DFT results

Calculations on Sn6S5Se (space group Amm2) with HSE06@PBE yield a theoretical band gap of 0.5 eV.